DFT results

At the DFT (r2SCAN) level, SrMgNiZn2 (Imm2) shows an absolute value of the nuclear quadrupole coupling constant of magnesium of 2.83 MHz, a Mg NQR frequency ν_NQR (highest line) of 0.770 MHz, an electric field gradient V_zz at Ni of 0.76 ×10²¹ V/m², a quadrupole asymmetry parameter for nickel of 0.09, an absolute value of the nuclear quadrupole coupling constant of nickel of 2.99 MHz and a Ni NQR frequency ν_NQR (highest line) of 1.50 MHz.
At the DFT (r2SCAN) level, ScCoBN (P4/nmm) shows a shear modulus G of 126 GPa, an E of 318 GPa, a Poisson's ratio of 0.27, a density ρ of 5.39 g/cc, a bulk modulus of 227 GPa and a universal elastic anisotropy index of 0.19.